Computed values

* Al substituting for Cu at the Σ5 (310)[001] symmetric tilt grain boundary in θ-CuAl2, areal solute density 1.1 atoms/nm²: PBEsol (remark: not checked against measurements; may include another fault beside the boundary; the solute's site lies off the boundary plane) lowest segregation energy relative to the same kind of site in bulk CuAl2 (negative if bound) -0.01 eV